Computed values

The band of the antisymmetric Mo-Cl stretch of Cl bonded to Mo and Rh (one mode per cell) at the reacting site after the step MoCl5 → MoCl4* + Cl* on bare Rh(111) (1.0 nm² cell) was studied in rev-vdW-DF2 (remark: not checked against measurements; the product may have lower forms), where its IR band intensity per simulation cell (electric field along the surface normal) equals 0.4 km/mol. An O atom (bonded to 1 In and 3 Zn; 2.96 Å from the defect) at two interstitial H from a split H2 (charge 0; as one H on metal and a hydroxyl; the metals nearest to either H are Zn at 1.6 Å, In at 2.7 Å, In at 2.8 Å, Zn at 2.8 Å and In at 3.1 Å) in amorphous In-Ga-Zn oxide (In:Ga:Zn = 2:1:2) was studied in LAK on r2SCAN geometries (remark: such values missed their lab check; a learned potential made the glass; the sign means little, as η is near 1), where its ¹⁷O C_Q equals -3.15 MHz. A pair made of oxygen-site nitrogen and hydrogen at an interstitial site in ferroelectric orthorhombic HfO2 (charge +1, spin 1/2, on the O site with 3 Hf at a mean 2.10 Å, about C1 symmetry, nucleus: N with 1 H at 1.02 Å and 3 Hf at 2.13 to 2.49 Å, part of the defect and with the most spin) was studied in r2SCAN on HSE06 geometries (remark: this charge is never the stable one; the electron may be partly the host's own; the sign means little, as η is near 1), where its e²Qq/h (¹⁴N) equals -4.32 MHz. A pair made of aluminum-site boron and aluminum-site calcium in wurtzite AlN in P6_3mc, #186 (charge 0, Cs symmetry, atom: the defect's B, with 3 N as neighbours) was studied in r2SCAN, where its ωE (stiffest axis, all other atoms clamped) equals 949 1/cm, its Einstein wavenumber along the intermediate principal axis (all other atoms fixed) equals 779 1/cm and its Einstein-oscillator wavenumber ν̃_E for one atom vibrating along its axis of smallest force constant in an otherwise rigid lattice equals 647 1/cm. Within RPBE on rescaled r2SCAN geometries, a free-standing 1.18 nm diameter [2-1-10] nanowire of Pt2Al3 in P-3m1 (29 atoms per repeat, as Al17Pt12) (remark: this method missed its lab check on elements' work functions; partly reconstructed from the ideal cut) is found to have a work function Φ of 4.14 eV. Within r2SCAN, iron at an interstitial site in rutile F2Mg (remark: the guest may have taken a host atom's site) is found to have a Bader charge on Fe for defect charge state q = -1 of -0.51 e. Within HISS + one-dimensional multiphonon theory with HSE06 coupling, a vacancy of O next to a vacancy of O in HfZrO4 in Pc (on the O site with 2 Hf + 2 Zr neighbours at a mean 2.19 Å and the O site with 2 Hf + 2 Zr neighbours at a mean 2.19 Å, net spin 1 μB at charge -1 and 0 μB at charge -2, in a metastable form at charge -2) (remark: one charge is never the lowest (negative U); such values missed their lab check badly, and real capture can be far faster) is found to have a direct multiphonon electron capture cross-section at 300 K, charge state -1 of 5.7e-17 cm². The ligand transfer F* + Zn(CH3)2 → CH3* + ZnF(CH3), which hands CH3 to the added Al atom (originally bonded to 5 F) on α-AlF3 (01-12) surface with one additional AlF3 unit on it (surface area of 1.92 nm² per cell) was studied in HSE06-D3(BJ)//r2SCAN+rVV10 (remark: r2SCAN+rVV10 missed its lab check on barriers; a more strongly bound state lies off this path), where its overall barrier including desorption (largest rise from any state to a later one) equals 1.56 eV.